AFQMC on cohesion (against r2SCAN) gives AgScS2 in I41md an AFQMC correction to the cohesive energy of -0.02 eV per atom.
DFT (r2SCAN) gives monoclinic Ag5Au3Si2 in P21/m a magnetization M of 0.00 Bohr magnetons per atom.
DFT (r2SCAN) predicts that monoclinic CaPt3P2F2 in C2/m has a cell volume per atom of 16.0 Å³/atom.
HSE06+D3 gives monoclinic Ag2TaXeF11 in C2/c a magnetization M of 0.00 Bohr magnetons per atom.
DFT (PBEsol) predicts that orthorhombic LuReN3 in Pnma (compare: mixture) has a PBEsol equilibrium volume of 11.02 Å³/atom and a PBEsol formation energy of -0.820 eV per atom.
DFT (PBEsol) gives a tetragonal MoFe3Al6Si2(110) slab in P4/nmm a WF of 4.50 eV.
DFT (r2SCAN) gives tetragonal W2Mn in P4/nmm a cell volume per atom of 15.0 Å³/atom.
DFT (r2SCAN) predicts that monoclinic SrCa2In2N4 in C2/m has a cell volume per atom of 17.1 Å³/atom.
DFT (r2SCAN) predicts that orthorhombic ZrRu2O5 in Pnma has a magnetization M of 0.00 Bohr magnetons per atom.
r2SCAN+rVV10 predicts that Si3PS in C2/m has a magnetization M of 0.00 Bohr magnetons per atom.
DFT (r2SCAN) predicts that orthorhombic TaFe2B4 in Immm has a theoretical density of 9.23 g cm⁻³, an energy relative to competing phases of 35 meV per atom, a cohesive energy per atom of 6.43 eV per atom and a N(EF) of 0.31 per eV per atom.
DFT (r2SCAN) gives orthorhombic Sc3RhB2 in Pmmm a cell volume per atom of 14.6 Å³/atom.